Calculated properties

Task: estimate the RPBE result for one adsorbed Ti atom on an Ni(111) substrate.
Answer: distance to the nearest Ni atom (at its lowest site) 2.22 Å, height above the clean surface's outermost atom (at its lowest site) 1.63 Å, Bader charge (at its lowest site) 1.05 e, magnitude of its Hirshfeld spin moment (at its lowest site) 0.40 μB and energy in the hcp hollow less that in the fcc hollow -0.087 eV

Q: What does r2SCAN+rVV10 give for a single Cu adatom on Ru(0001) with Ni in a quarter of its top layer (remark: the added element's arrangement is assumed)?
A: The distance to the nearest Ni atom (at its lowest site) is 2.36 Å, the height above the clean surface's outermost atom (at its lowest site) is 1.83 Å, the Bader charge (at its lowest site) is 0.05 e and the magnitude of its Hirshfeld spin moment (at its lowest site) is 0.00 μB.